PBEsol on HSE06 geometries run on 4H-carborundum, substitutional Pd impurity at the Si site (Pd(Si)), 4H polytype, charge +1, spin 1/2, on the hexagonal site of Si, about C3v symmetry, nucleus: C with 4 Si at 1.88 to 1.89 Å, 2.95 Å from the atom with the most spin, mean of 3 alike finished: isotropic ¹³C hyperfine coupling constant = 7.97 MHz, dipolar part of the ¹³C hyperfine interaction, (A∥ − A_iso)/2 = 2.60 MHz, atomic spin population (Voronoi partitioning) = 0.024 electrons
rev-vdW-DF2 run on lone zirconium adatom on otherwise adsorbate-free β-Mo2N(001) (remark: the same calculation in r2SCAN+rVV10 missed its lab check on barriers) finished: lowest-barrier direction's hop activation energy = 0.637 eV
PBE0-D3(BJ)//ωB97X-D3(BJ) run on encounter complex for gas-phase conversion of BHCl2 and AlH3 into BH2Cl and AlH2Cl by ligand exchange, multiplicity = 1 (remark: not checked against measurements) finished: ΔH(298 K) relative to separated reactants = -95.2 kJ/mol
PBEsol run on OH-terminated amorphous SiO2 (4.1 OH nm⁻²), band of the antisymmetric Si-O stretch of O bonded to C and Si (mixed with the O-C stretch of CH3 bonded to O; one mode per cell) at the reacting site after the step O-H* + Si(nPr)(OMe)3 → O-Si(OMe)3* + C3H8, cell covering 1.5 square nanometres (remark: such values missed their lab check in r2SCAN+rVV10; one small patch, and a learned potential made the glass; the product may have lower forms) finished: harmonic normal-mode frequency = 855 cm⁻¹
PBEsol run on β-Si3N4(0001) with surface densities of 6.0 nm⁻² for NH2 and 6.0 nm⁻² for NH, band of the bend of NH bonded to two Si (mixed with the antisymmetric Si-N stretch of NH bonded to two Si; the 2nd highest in wavenumber of 3 such; one mode per cell) at the reacting site after the step N-H* + HfI4 → N-HfI3* + HI, cell covering 1.5 square nanometres (remark: such values missed their lab check in r2SCAN+rVV10; the product may have lower forms) finished: harmonic normal-mode frequency = 1115 cm⁻¹
PBEsol ΔSCF on HSE06 geometries run on Al2O3-on-Al0.25Ga0.75N heterostructure with (0001) substrate orientation, O atom (bonded to 3 Al at 1.79 to 1.83 Å; 3.2 Å from the defect's centre; 2.9 Å into the amorphous Al2O3 from the interface at the Ga face (0001) of Al0.25Ga0.75N) at a Ga dangling bond (backed by three N) with added F (charge 0; 0.2 Å into the Al0.25Ga0.75N from the interface at the Ga face (0001) of Al0.25Ga0.75N) in a stack (remark: atoms' shifts narrowly missed their lab check; one small model of the interface; the glass has partly ordered) finished: O 1s core-level shift (CLS) referenced to the same atom in the defect-free cell = -0.28 eV, O 1s core-level shift in the initial-state approximation, with respect to the same atom in the absence of the defect = -0.43 eV, core-hole screening contribution to the O 1s shift with respect to the same atom in the absence of the defect = 0.15 eV
PW6B95-D3(BJ)//ωB97X-D3(BJ) run on reactant complex of the gas-phase abstraction Rh(cod)Cp + F → Rh(cyclo[CH2CH2CHCHCH2CHCHCH])Cp + HF, doublet; cod: 1,5-cyclooctadiene (remark: not checked against measurements) finished: ΔH(298 K) relative to separated reactants = -204.3 kJ/mol
LAK on r2SCAN geometries run on amorphous multicomponent oxide with In, Ga and Zn cations in a mole ratio of 1:2:1, O atom (bonded to 2 Ga and 1 Zn; 3.86 Å from the defect) at an O vacancy holding one H (charge -1; as H on metal; the missing O was bonded to 1 In and 2 Zn; nearest metals Zn at 1.7 Å, Zn at 1.9 Å, In at 2.3 Å, Ga at 3.3 Å and Ga at 3.7 Å) (remark: such values missed their lab check; a learned potential made the glass; metals trap two of the electrons, and in HSE06 such forms are almost never as stable as charge +1) finished: ¹⁷O QCC (C_Q) = 5.21 MHz